Calculated properties

Q: What does DFT-PBEsol give for ZnPt (space group No. 187)?
A: The ρλ perpendicular to the c-axis is 7.542 10⁻¹⁶ Ω m² and the ρ0λ along c is 7.090 10⁻¹⁶ Ω m².

Task: estimate the DFT-PBE result for β-MoSi2 (space group P6422) (remark: doubtful: the gap is so narrow that the bands may be crossed or inverted).
Answer: computed bandgap energy 0.05 eV